| Crystal | Space group | Case | Theory | Largest screened d-shell local moment in the paramagnetic phase [Bohr magnetons] | Maximum instantaneous local moment of a d shell [Bohr magnetons] | Mass enhancement m*/m |
|---|---|---|---|---|---|---|
| tetragonal FeCoGaGe | P4/mmm | superlattice with 2/2 periodicity | PBEsol+DMFT | 0.247 | 1.696 | 1.497 |